Simulation summary

Within GGA-PBEsol, CoCu2Pt3 [P3m1, #156] (-4.5% biaxial strain in the (11-20) plane, other dimensions held) is found to have a total magnetic moment per atom of 0.36 μB/atom.
Mn6Na5O12 [P1, #1] was studied in PBE+U, where its total magnetic moment per atom equals 0.65 μB/atom.
Within GGA-PBEsol, GaMn2Si [Pmn21, #31] (spins alternating (100) planes) is found to have a total magnetic moment per atom of 0.00 μB/atom.
Al4EuGa2Pt6 [Immm, #71] was studied in PBE+U, where its total magnetic moment per atom equals 0.54 μB/atom.
Within GGA-PBEsol, CoFe5Ni4 [P2/m, #10] (+0.5% biaxial strain in the (001) plane) is found to have a total magnetic moment per atom of 1.64 μB/atom.
Within PBE+D3(BJ), SbVSe4 [P-6m2] (+3% biaxial strain in the (11-20) plane, other dimensions held) is found to have a total magnetic moment per atom of 0.16 μB/atom.
L12 Pd3Fe [Pm-3m] was studied in vdW-DF, where its total magnetic moment per atom equals 1.06 μB/atom. Experimentally, it has a saturation moment per atom of 1 μB (Cu3Au type, approximate value).
Within GGA-PBEsol, Fe3Co3PtNi5 [Pm] (+2.4% uniaxial strain along [001], other dimensions held) is found to have a total magnetic moment per atom of 1.37 μB/atom.